First-principles data

Calculations on ordered Ba0.25Sr0.5Ca0.25S (space group #65) (-1% biaxial strain parallel to (001)) with MS0 yield a hole mass (harmonic mean over directions) of 0.603 m_e, an energy relative to the unstrained cell of 2.016 meV/atom and a mean in-plane stress, positive in tension of -1.077 GPa.
With DFT-LDA, we obtain for Sn3S2Se4 (space group P3m1) a hole mass (harmonic mean over directions) of 0.608 m_e.
Calculations on Cd2GeSiN4 (space group I-42m) with r2SCAN meta-GGA yield a hole mass (harmonic mean over directions) of 1.445 m_e.
Calculations on Cu2CaSiS3Se (space group #8) with DFT (PBEsol) yield a hole mass (harmonic mean over directions) of 0.658 m_e, a shear modulus (Hill average) of 18.65 GPa, a Young's modulus (Hill average) of 51.19 GPa, a Poisson's ratio (Hill average) of 0.373 and a longitudinal speed of sound in a polycrystal of 4.890 km/s.
Calculations on calcite-type InBO3 (space group R-3c) (+2% uniaxial strain along [1-100], other dimensions held) with r2SCAN meta-GGA yield a hole mass (harmonic mean over directions) of 1.560 m_e, an energy relative to the unstrained cell of 3.840 meV/atom and a uniaxial stress, positive in tension of 6.338 GPa.
With GLLB-SC, we obtain for BeMg4Se5 (space group I-4) a hole mass (harmonic mean over directions) of 0.575 m_e.
Calculations on C2F6Hg2O6S2 (space group #2) with HSE06+D3(BJ) (remark: doubtful) yield a hole mass (harmonic mean over directions) of 5.205 m_e.
With DFT-LDA, we obtain for AuAlS2 (space group #160) a hole mass (harmonic mean over directions) of 0.604 m_e and a median energy of the optical transitions of 4.259 eV.
Calculations on ordered Ga0.2Al0.8P0.2As0.8 (space group #160) (at the lattice parameters of InAl4PAs4) with DFT-LDA yield a hole mass (harmonic mean over directions) of 0.195 m_e.
With DFT (PBEsol), we obtain for ordered In0.125Ga0.625Al0.25P0.25As0.75 (space group #42) (-1.5% biaxial strain parallel to (001)) a hole mass (harmonic mean over directions) of 0.139 m_e, an energy relative to the unstrained cell of 3.817 meV/atom and a mean in-plane stress, positive in tension of -1.758 GPa.
Calculations on HgSe (space group #154) (+2.4% strain applied along the [1-100] axis) with r2SCAN meta-GGA (remark: doubtful: two programs disagree under PBEsol) yield a hole mass (harmonic mean over directions) of 0.948 m_e. In the lab, unstrained HgSe (zinc blende, F-43m) shows a hole mass of 0.78 m_e.
Calculations on Ag3AsS4 (space group #31) (+2% biaxial strain parallel to (100)) with DFT (PBEsol) (remark: doubtful: the gap is so narrow that the bands may be inverted) yield a hole mass (harmonic mean over directions) of 0.873 m_e.
Calculations on Pb2AlNbO6 (space group #225) with DFT (PBEsol) yield a hole mass (harmonic mean over directions) of 0.421 m_e.
With DFT-LDA, we obtain for Cl (space group #61) (2 GPa) a hole mass (harmonic mean over directions) of 1.077 m_e.
With r2SCAN+D3(BJ), we obtain for InTe (space group #12) a hole mass (harmonic mean over directions) of 0.343 m_e. Experiment gives InTe (tetragonal, I4/mcm) a hole mass of 0.26 m_e.
With WC, we obtain for La2AlLuO6 (space group #6) (remark: doubtful) a hole mass (harmonic mean over directions) of 1.957 m_e.
With r2SCAN meta-GGA, we obtain for H4MnO2Cl2 (space group #12) (-1.5% strain applied along the [001] axis) (remark: not the ground state; doubtful) a hole mass (harmonic mean over directions) of 1.950 m_e.
With HSE06 hybrid DFT, we obtain for K2Ti4O9 (space group #12) (remark: doubtful) a hole mass (harmonic mean over directions) of 4.783 m_e.
With DFT (PBEsol), we obtain for Y2Zr2S7 (space group #12) a hole mass (harmonic mean over directions) of 0.638 m_e.
With r2SCAN+D3(BJ)-ATM, we obtain for C4H10N2O4 (space group #19) (-1.5% biaxial strain parallel to (001)) a hole mass (harmonic mean over directions) of 4.235 m_e, an energy relative to the unstrained cell of 0.476 meV/atom and a mean in-plane stress, positive in tension of -0.641 GPa.
Calculations on Na2AlFeO4 (space group #10) with DFT (PBEsol) (remark: doubtful) yield a hole mass (harmonic mean over directions) of 1.413 m_e.
Calculations on AlSiO3 (space group #162) (biaxially strained by +1.5% in the (0001) plane, cell otherwise fixed) with GLLB-SC yield a hole mass (harmonic mean over directions) of 0.947 m_e.
Calculations on BeCd4Se5 (space group #82) with r2SCAN meta-GGA yield a hole mass (harmonic mean over directions) of 0.291 m_e.
Calculations on Si2H4O2SSe (space group #7) with rVV10 yield a hole mass (harmonic mean over directions) of 4.473 m_e.
Calculations on IrSbTe (space group P213) (+2% biaxial strain in the (111) plane, other dimensions held) with DFT (PBEsol) yield a hole mass (harmonic mean over directions) of 0.278 m_e, an energy relative to the unstrained cell of 16.75 meV/atom and a mean in-plane stress, positive in tension of 5.863 GPa.
Calculations on C8H9FN2O3 (space group P-1) with HSE03+SOC (remark: doubtful) yield a hole mass (harmonic mean over directions) of 2.689 m_e.
Calculations on Na2O (space group P42/mnm) with MN15-L (remark: doubtful) yield a hole mass (harmonic mean over directions) of 2.047 m_e.
Calculations on Sr2Al2Se5 (space group #46) with r2SCAN meta-GGA (remark: doubtful) yield a hole mass (harmonic mean over directions) of 0.571 m_e.
Calculations on CdPb4Se5 (space group #139) (+1% biaxial strain parallel to (110)) with r2SCAN meta-GGA yield a hole mass (harmonic mean over directions) of 0.239 m_e, an energy relative to the unstrained cell of 2.090 meV/atom and a mean in-plane stress, positive in tension of 1.131 GPa.
With DFT (PBEsol), we obtain for SrBiCuS2Se (space group Cmcm) (on the lattice of SrYCuS2Se) (remark: doubtful) a hole mass (harmonic mean over directions) of 1.099 m_e.
With MVS, we obtain for Ca5P8 (space group #12) (+2% biaxial strain parallel to (001)) a hole mass (harmonic mean over directions) of 0.779 m_e.
With r2SCAN meta-GGA, we obtain for ordered ZrPtSn0.25Ge0.25Si0.5 (space group #6) (under uniaxial strain of +2.4% in the [001] direction, other dimensions fixed) a hole mass (harmonic mean over directions) of 0.411 m_e, an energy relative to the unstrained cell of 8.726 meV/atom and a uniaxial stress, positive in tension of 5.734 GPa.